First-principles data

compound & symmetry & system & method & remark & energy of substitution [eV] \\
\hline
hcp gold & - & $\mathrm{Zn_{Au}}$ center, 1 in 36 & DFT-HSE06 & doubtful: it includes the strain energy of another functional's geometry & -0.78 \\
Pt$_2$TiS$_2$Se$_4$ & P$\bar{3}$m1, No. 164 & $\mathrm{I_{Se}}$ center (site 1 of 2), 1 in 16 & HSE06+D3(BJ) & doubtful: it includes the strain energy of another functional's geometry & 0.77 \\